Calculated properties

When hexagonal K6CdTe4 [P63mc] is calculated with r2SCAN meta-GGA, the formation energy is -1.2 eV/atom. We ran r²SCAN+rVV10 on W2N3 [P63/mmc] and found that its formation energy is -0.2 eV/atom. We ran r²SCAN+U on V6O13 [Cm] and found that its formation energy is -2.4 eV/atom. As measured, V6O13 (C2/m) has a formation enthalpy of -4420 kJ/mol (298 K). When monoclinic Nb2As4O15 [P21] is calculated with r2SCAN meta-GGA, the formation energy is -1.7 eV/atom.